Calculated properties

crystal	case	method	remark	valence band maximum below the vacuum level [eV]
Pb3ICl5	sheet	RPBE	doubtful	6.89
SnZnO2	sheet	r2SCAN	doubtful	6.33
HfSSe	two-dimensional (2D) nanosheet, -1% biaxial strain in its plane	PBEsol	-	5.59
WPCl	two-dimensional (2D) nanosheet	HSE06@PBE	doubtful: the step to a band edge, which was taken from another method's bands, may not hold here	6.73
HfS$_{2}$ (hafnium disulfide)	two-dimensional (2D) nanosheet	HSE06@PBE	-	6.80
SnCdSSe	two-dimensional (2D) nanosheet	LDA	-	4.34
MnBi$_{2}$Se$_{4}$	two-dimensional (2D) nanosheet	r2SCAN	-	5.56
ordered Sb$_{2}$Se$_{2.5}$S$_{0.5}$	two-dimensional (2D) nanosheet, +1.6% uniaxial strain in its plane, at right angles to a shortest lattice vector, other dimensions held	PBEsol	-	5.68
Cu$_{2}$SO$_{4}$ (copper(I) sulfate)	two-dimensional (2D) nanosheet	r2SCAN+SOC	-	5.43
W$_{2}$MoS$_{6}$	two-dimensional (2D) nanosheet	HSE06	-	6.17
ZrPtSe4	sheet	PBE	-	5.17
VTe2	sheet, on the lattice of MoTe2	PBE	-	4.83
ordered Hf$_{0.5}$Zr$_{0.5}$S$_{2}$	two-dimensional (2D) nanosheet, +1.5% biaxial strain in its plane	PBE	-	6.54
AsI3	sheet, +2% biaxial strain in its plane	PBE+D3(BJ)	-	6.31
ordered GaSe$_{0.25}$S$_{0.75}$	two-dimensional (2D) nanosheet, -1.6% uniaxial strain in its plane, at right angles to a shortest lattice vector	PBEsol	doubtful	6.19
WSeTe	two-dimensional (2D) nanosheet	PBEsol	doubtful	5.34
CdCl2	sheet	PBEsol+D3	-	7.86
ordered GaTeCl$_{0.5}$I$_{0.5}$	two-dimensional (2D) nanosheet, +0.75% biaxial strain in its plane	PW91	doubtful	5.81
ZnPb$_{2}$O$_{3}$	two-dimensional (2D) nanosheet, on the lattice of ZnSn2O3	HSE06	-	4.89
ZrSnS$_{4}$	two-dimensional (2D) nanosheet, -1% biaxial strain in its plane	LDA	-	6.55
BiSbTe$_{3}$	two-dimensional (2D) nanosheet	HSE06@PBE	doubtful	5.24
ZrTi$_{2}$SnS$_{8}$	two-dimensional (2D) nanosheet, +4% biaxial strain in its plane	PBEsol+SOC	-	6.44
SnSSe	two-dimensional (2D) nanosheet	r2SCAN	doubtful	6.16
SnPtS$_{4}$	two-dimensional (2D) nanosheet, +0.5% biaxial strain in its plane	PBE	-	6.18